Computed values

transition-state theory on r2SCAN+rVV10 gives a single Ta adatom on Cu(110) under 3% of biaxial tension (remark: not checked against measurements; the adatom is metastable, as it's lower once it enters or rearranges the surface) a single-path hopping rate in the second most favorable direction at 25 °C of 5e-22 s⁻¹, a single-path hopping rate in the second most favorable direction at 100 °C of 2.8e-15 s⁻¹, a single-path hopping rate in the second most favorable direction at 250 °C of 1.4e-07 s⁻¹ and a single-path hopping rate in the second most favorable direction at 400 °C of 0.0026 s⁻¹.